DFT results

A substitutional aluminum impurity at the boron site (Al_B) in rhombohedral MnB₂TiO₆ in No. 148 (x_Al = 25%) was studied in DFT-LDA, where its total magnetic moment per cell equals 10 Bohr magnetons and its highest spin magnetic moment among all atomic sites equals 4.441 Bohr magnetons.

Within HSE, orthorhombic intermetallic Ir₂RhAl₈ in No. 71 is found to have a theoretical bandgap of 0.00 eV.

Within HSE, the (11-20) surface of NiAg2Cu4 in R3m (4.0 Å film) (remark: doubtful: it includes the strain energy of another functional's geometry) is found to have a γ_surf of 1.01 J/m^2.

orthorhombic MgHg₂SSe₂ in No. 36 was studied in HSE, where its average volume per atom equals 27.1 Å^3/atom.

tetragonal intermetallic Ti₇NbMo₂Ni₂ in No. 107 was studied in r²SCAN, where its electronic DOS in a window of about ±0.4 eV centered on the Fermi energy equals 1.243 states/eV per atom and its E_mix (ref. Ti₄MoNi and Nb₄MoNi, both P4/mmm) equals 6.054 meV/atom.

A neutral missing gold atom (V_Au) (7-fold site) in orthorhombic intermetallic SrAu₃Sn₃ in No. 59 (relative to the pure elements, supercell of 28 atoms) was studied in r²SCAN, where its formation energy equals 0.79 eV.

Within r²SCAN+D3(BJ), a 2D sheet of orthorhombic palladium sulfide Pd₂S₃ in No. 59 (1-layer-thick film) is found to have a cleavage energy of 0.31 J/m^2.

A (010) slab of monoclinic calcium iridium germanide Ca₃Ir₂Ge₄ in No. 12 (6.4 Å thick layer) was studied in optB88-vdW (remark: doubtful: it includes the strain energy of another functional's geometry), where its γ_surf equals 1.11 J/m^2.